Calculated properties

Calculations on the (110) surface of Mg2CdZn2Se5 (space group Imm2) with r²SCAN yield a surface energy of 0.63 J/m².

With revTPSS, we obtain for purple plague (AuAl₂) a density of 7.70 g/cm³ and a states at Fermi level of 0.30 per eV per atom. Measurements on AuAl2 (Fm-3m) find a density of 7.5 g/cm³ (C1).